DFT results

LC-ωPBE-D3(BJ)/SMD//B3LYP-D4 gives the aqueous cleavage of the Si-O bond of Si(OSiH3)2F-OSiH3 (a cluster model of SiO2) by F⁻ (3 further explicit waters, etchant at 1 mol/L, an alternative to the lowest path found, associative path) (remark: this method missed its lab check) a ΔG‡ at 25 °C (maximum rise in G from the reactants or any prior minimum) of 85.9 kJ/mol.

HSE06 on r2SCAN geometries gives AlN (space group P6_3mc, #186) (hexagonal wurtzite, stretched by the same strain along both axes in (10-10), thickness unconstrained) (remark: on a coarse k-mesh that may miss the band edges) an E_g at the highest stress reached with r2SCAN of 2.60 eV.

ωB97M-V/SMD//B3LYP-D4 with no outer waters and a literature proton hydration energy predicts that the reaction [WO(OH)3(H2O)2](aq) ⇌ [WO(OH)4(H2O)]⁻(aq) + H⁺(aq) (remark: this method missed its lab check; the method's mean absolute error on like measurements is 4.1 log units) has a pK_a at 25 °C of 1.9 and a standard reaction free energy ΔG° at 25 °C of 11.1 kJ/mol.

rev-vdW-DF2 predicts that the reaction Sc(CH3CH(CH2)CH3)Br2* → Sc(CH3C(CH2)CH3)Br2* + H* on Al/Sc-terminated Al3Sc(111) (remark: this method puts whole depositions too far uphill) has a surface reaction energy ΔE, each adsorbate in its own cell of -0.07 eV.

HSE06 ΔSCF on r2SCAN+rVV10 geometries predicts that a C atom (in C7H12NOZr; bonded to H, 2 C and Zr; one of 5 alike) of the adsorbed product of the step O-Zr(C5H5)(NMe2)2* + H2O → O-Zr(C5H5)(NMe2)(OH)* + HNMe2 (earlier: ZrCp(NMe2)3 binds at O-H and loses NMe2 as HNMe2) on α-cristobalite SiO2(101) with 4.9 single silanols per nm² (coverage 0.61 per nm²) (remark: not checked against measurements; the product may have lower forms) has a core-level C 1s binding-energy shift (relative to C bonded to H, 2 C and Zr in gaseous ZrCp(NMe2)3) of 0.38 eV.

optB88-vdW//rev-vdW-DF2 gives dissociation of adsorbed SiClI2 into SiClI* and I* on Si-terminated TaSi2(10-12) (remark: the same calculation in rev-vdW-DF2 missed its lab check) a reaction barrier measured from the adsorbed reactant of 0.08 eV.

ωB97M-V/C-PCM//B3LYP-D4 predicts that the aqueous cleavage of the Si-O bond of Si(OSi(OH)3)2F-OSi(OH)3 (a cluster model of SiO2) by F⁻ (associative attack at 1 molar etchant, with 3 more water molecules included explicitly) (remark: this method missed its lab check; the change with temperature is unreliable) has a base-10 logarithm of the per-bond Eyring rate in s⁻¹ at 80 °C and an etchant concentration of 1 mol L⁻¹ of 2.1.

r2SCAN gives substoichiometric polar Pca2_1 HfO2 with uncompensated oxygen vacancies occupying 3.12% of the O sublattice ((111) film under 0% biaxial epitaxial strain, Hf32O62 cell) (remark: not checked against measurements) an orientationally averaged static dielectric constant, clamped cell of 21.8, a low-frequency dielectric constant along the growth direction at constant strain of 21.8, a direction-averaged optical permittivity of 5.05, a long-axis (a) static dielectric constant, strain-clamped of 19.6, a b-axis static k value at fixed strain of 23.8 and a static dielectric constant parallel to the polarization axis c at constant strain of 22.1.

r2SCAN+rVV10//rev-vdW-DF2 predicts that the reaction NH3* + O* → NH2* + OH* on Mo/N-terminated β-Mo2N(001) (remark: the same calculation in rev-vdW-DF2 missed its lab check; the program warned about an electronic state; a lower minimum lies just before the saddle) has a barrier height from the separately adsorbed reactants of 0.15 eV.

r2SCAN+rVV10//rev-vdW-DF2 predicts that I2 adsorbed on Si-terminated CoSi2(111) (remark: the same calculation in rev-vdW-DF2 missed its lab check on binding energies; some starts fell apart, so it may be short-lived) has a Gibbs adsorption energy within the harmonic approximation at 200 °C and 10 Pa of -0.05 eV, a Gibbs adsorption energy within the harmonic approximation at 300 °C and 10 Pa of 0.18 eV and a Gibbs adsorption energy within the harmonic approximation at 400 °C and 10 Pa of 0.41 eV.

HSE06+D3(BJ)//r2SCAN+rVV10 predicts that a supported Cu_6 cluster on NH2- and NH-covered β-Si3N4(10-10) (4.5 and 4.5 per nm², respectively) (non-reacted adsorption configuration) (remark: the same calculation in r2SCAN+rVV10 missed its lab check; may include a change of the surface itself) has an energy of the heaped or upright form less the flat-lying form of -0.07 eV.

ωB97M-V//r2SCAN+rVV10 gives the reaction H* + H* → H2(g) (recombinative desorption; both atoms leave one Ge atom) with both atoms from the first of two neighbouring top atoms that aren't dimerised (GeH-H and GeH-H) on H-covered Si(001)-2×1, with its top two layers of Ge (cell cross-section 2.36 nm² parallel to the surface) (remark: not checked against measurements; includes a rearrangement after desorption) a desorption energy of the gaseous product of -0.17 eV.

B2GP-PLYP-D3(BJ)//ωB97X-D3(BJ) predicts that the gas-phase dissociative electron attachment e⁻ + TiCl3(NEt2) → TiCl2(NEt2) + Cl⁻ (remark: not checked against measurements) has a thermochemical onset at 0 K of 0.88 eV.

PBE0-D3(BJ)//ωB97X-D3(BJ) predicts that gaseous As(NH2) (name: amidoarsenic) (remark: the singlet is spin-contaminated, so the true gap may differ much; a ground state's spin is unsure) has a S–T gap E_singlet − E_triplet (without ZPVE) of 0.13 eV.

HSE06 (relaxed in HSE06) gives a single F-for-O substitution in an amorphous oxide with cation composition In:Ga:Zn = 2:1:2 (at an O position whose bonds measured 1.78 and 1.91 Å to Ga and 2.15 Å to In before the defect was introduced) (remark: a learned potential made the glass; not checked against measurements; one site in one model; the glass itself moved as HSE06 relaxed it) a (+/-) charge transition level below the CBM of -1.14 eV.

r2SCAN predicts that an In atom (neighbours O at 2.08, 2.11, 2.12, 2.19 and 2.19 Å; nearest metal Ga at 2.97 Å; 2.96 Å from the defect) at an O vacancy (charge +1; the missing O was bonded to 1 In and 2 Ga; nearest metals Ga at 1.8 Å, In at 1.9 Å, Ga at 2.9 Å, In at 3.0 Å and Zn at 3.3 Å) in amorphous In-Ga-Zn-O (In:Ga:Zn = 4:2:3) (remark: not checked against measurements; a learned potential made the glass; this method's Ga and In couplings were 30 to 70% too small in two measured radicals; the isotropic part lacks core polarization; this form is never the stable one in HSE06) has an isotropic hyperfine constant A_iso of ¹¹⁵In of -45.4 MHz, a ¹¹⁵In hyperfine interaction along the principal axis of weakest coupling of -44.5 MHz, an A_mid(¹¹⁵In) (hyperfine principal value of intermediate magnitude) of -44.8 MHz and a principal ¹¹⁵In hyperfine coupling constant of greatest magnitude of -46.9 MHz.

ωB97M-V//ωB97X-D3(BJ) predicts that IrH(PF3)3⁻(g) → Ir(PF3)3(g) + H⁻(g) (remark: not checked against measurements) has an energy of dissociation at 0 K of 4.92 eV.

ωB97X-D3(BJ) predicts that gaseous TiBr2⁻ (quartet, anion of: titanium dibromide) (remark: a ground state's spin is unsure) has a ZPE of 0.033 eV.

RPBE + harmonic transition-state theory gives N migration by the interstitial mechanism in Co (space group P63/mmc) (ferromagnetic, in the slowest direction, along [001]) (remark: this method missed its lab check on diffusivities) a log10 of the diffusion coefficient in m²/s at 100 °C of -22.8, a log10 of the diffusion coefficient in m²/s at 400 °C of -15.6, a log10 of the diffusion coefficient in m²/s at 800 °C of -12.3, an effective activation energy of diffusivity, −k_B d(ln D)/d(1/T), at 400 °C of 1.19 eV and a log10 D_0 (D_0 in m²/s, T = 400 °C) of -6.7.

HSE06 on r2SCAN geometries gives F-43m 3C-SiC with In impurities filling 3.12% of the C sites (N_In = 1.5×10²¹ cm⁻³) (non-SOC calculation, ordered array of neutral impurities, host at its undoped r2SCAN lattice constants) (remark: not checked against measurements) a calculated E_C − E_V of the undoped host of 2.223 eV and a calculated ΔE_g on doping (host-like band edges) of 0.325 eV.

r2SCAN+rVV10 gives w-AlN:Gd with Gd at 33.3% of cation sites (film orientation (0001), 0% biaxial strain, Al32Gd16N48 simulation cell, one quasi-random structure) (remark: this method missed its lab check) a thickness coupling coefficient kt² of 10.2 %.

PBEsol on r2SCAN+rVV10 geometries gives an MFM capacitor at 0 V (ferroelectric: Pca21 ZrO2 (001), both electrodes: Ni-terminated NiSi2 (001)) (monodomain ferroelectric 8 cation layers thick, NiSi2 (CaF2 structure) constrained to its in-plane lattice, abrupt interfaces, polarization with respect to Fm-3m fluorite) (remark: the same calculation in HSE06 missed its lab check; the electrode is strained by up to 5.8%) an electron SBH at the interface on the tail side of the polarization vector of 2.07 eV, an electron injection barrier at the electrode to which the polarization points of 2.22 eV, a hole Schottky barrier height with polarization pointing away from the interface of 1.75 eV and a p-type Schottky barrier with polarisation pointing towards the interface of 1.60 eV.

rev-vdW-DF2 predicts that a cluster of 2 Sn atoms on the bare GaN(10-10) surface (most stable cluster geometry obtained, surface reaction not included) (remark: the same calculation in r2SCAN+rVV10 missed its lab check; the program warned about an electronic state) has an E_b = (E_slab + n E_atom − E_cluster/slab)/n of 3.16 eV.

PBE0-D3(BJ)/SMD//B3LYP-D4 gives the scission by HF(aq) with CH3COOH(aq) of the Si–N bond in the Si(NH2)3-N(SiH3)2 cluster model of SiN_x (reactants plus 3 explicit H2O, preformed etchant complex conc. 1 M, associative mechanism) (remark: this method missed its lab check; the change with temperature is unreliable; probably overstates the barrier, as another protonated group would leave first; another path, with a much lower barrier, may be taken instead; ωB97M-V's Si-N barriers are far below those from measured etch rates) a common logarithm of the transition-state theory (TST) rate per bond per second with 1 molar pre-associated etchant at 80 °C of 0.2.

rev-vdW-DF2 predicts that cyclo[CCCH2CH2CH(O)CCHCH2]* → CCHCH2CCCH2CH2CHO* on Ir(211) (remark: not checked against measurements) has a surface reaction energy ΔE, each adsorbate in its own cell of -0.65 eV.

ωB97X-D3(BJ) predicts that the transition state of the gas-phase reaction Hf(CH3O)3Cp + B(OH)(OSiH3)2 → Hf(OB(OSiH3)2)(CH3O)2Cp + CH3OH (singlet path; second reactant: a molecular model of boron's hydroxyl; surface modeled: silica) has a r(H–O) for the bond being formed of 1.22 Å and a MBO(H···O) for the bond being formed of 0.48.

RPBE on r2SCAN+rVV10 geometries gives a wurtzite Al0.67Sc0.33N(0001) film sandwiched between two Al(111) electrodes under short-circuit boundary conditions (8 cation planes thick, ordered alloy with zigzag chains of the rarer cation, fcc Al strained to fit the film, abrupt single-domain model, with 1/3 F added for each outermost cation at its top interface, polarized away from the top interface) (remark: the same calculation in HSE06 missed its lab check; an electrode reconstructed) an electron SBH at the interface on the tail side of the polarization vector of 1.53 eV, an electron injection barrier at the electrode to which the polarization points of 0.87 eV, a hole Schottky barrier height with polarization pointing away from the interface of 1.25 eV and a p-type Schottky barrier with polarisation pointing towards the interface of 1.92 eV.

r2SCAN predicts that a free-standing [10-10] nanowire (d = 0.97 nm) of WC (space group P-6m2, #187) (longitudinal transport at 300 K, one 36-atom W18C18 unit per period) (remark: not checked against measurements; a slightly lower magnetic state may exist) has a G_ball (ΔE_F = -0.2 eV) of 2.35 G₀, a G_ball (ΔE_F = -0.1 eV) of 1.68 G₀, a G_ball (ΔE_F = +0.1 eV) of 3.38 G₀ and a G_ball (ΔE_F = +0.2 eV) of 2.38 G₀.

r2SCAN+rVV10 predicts that the reaction HfCl4 → HfCl3* + Cl* at a full inhibitor layer of ethanol (bound by EtOH → C2H5O* + ½ H2; 4.7 per nm²) on bare Cu(111) (1.48 nm² cell) (remark: includes a rearrangement of the surface; the inhibitors move aside, over an unknown barrier) has a reacting Hf···Cl separation at the transition state of 3.36 Å and a reacting Cl···Cu separation at the transition state of 2.35 Å.

r2SCAN on r2SCAN+rVV10 geometries predicts that a surface O atom (bonded to H and 2 Hf; 0.3 Å below the adsorbate-free surface's top heavy atom) beside intact adsorbed O3 on hydroxylated monoclinic HfO2(-111), with 2.3 terminal OH and 2.3 bridging OH per nm² (coverage 0.76 per nm²) has a ground-state QTAIM charge of O of -1.30 e and a Bader charge on O in the core-hole state, including the charge of the hole of -0.81 e.

ωB97M-V/SMD//B3LYP-D4 gives the first intermediate in the aqueous cleavage of the Si-O bond of Si(OSiH3)F2-OSiH3 (a cluster model of SiO2) by HF with H3PO4 (3 further explicit waters, etchant at 1 mol/L, its parts already together, associative path; at this point: adduct) a Si-O WBO (bond to leaving group) of 0.64, an IAO charge on the central Si atom of 2.00 e and an IAO partial charge of the leaving oxygen atom of -0.98 e.

r2SCAN predicts that β-Ga2O3 (C2/m) with Br on 5.56% of the O sites (3.2×10²¹ cm⁻³) (periodic array of neutral dopants, site beside 3 Ga (1 of them tetrahedral), at the undoped r2SCAN lattice, no spin-orbit coupling) (remark: the same calculation in HSE06 missed its lab check; forms that distort the whole host were lower) has a calculated ΔE_g on doping (host-like band edges) of -0.286 eV.